gaseous Sc(SH)2⁺, singlet, cation of: bis(sulfanyl)scandium by ωB97X-D3(BJ) → E_ZPE 0.472 eV, lowest harmonic vibrational frequency 106 1/cm, max. harmonic vib. freq. 2697 1/cm
gaseous SiHCl2⁺, singlet, cation of: dichlorosilyl radical by ωB97X-D3(BJ) → E_ZPE 0.328 eV
gaseous BeF⁻, singlet, anion of: beryllium monofluoride by ωB97X-D3(BJ) → E_ZPE 0.064 eV, vibrational constant ωe 1026 1/cm
gaseous IrO3⁺, singlet, cation of: iridium trioxide by ωB97X-D3(BJ) → E_ZPE 0.250 eV
gaseous TaMe⁻, quartet, anion of: methyltantalum by ωB97X-D3(BJ) → E_ZPE 0.874 eV, lowest harmonic vibrational frequency 351 1/cm, max. harmonic vib. freq. 3024 1/cm
gaseous SiF4(PMe3), name: tetrafluoro(trimethylphosphine)silicon by ωB97X-D3(BJ) → E_ZPE 3.473 eV
gaseous SnH2I⁺, singlet, cation of: dihydridoiodotin by ωB97X-D3(BJ) → E_ZPE 0.374 eV
gaseous AlCl(OH)⁻, singlet, anion of: chloro(hydroxo)aluminium by ωB97X-D3(BJ) → E_ZPE 0.387 eV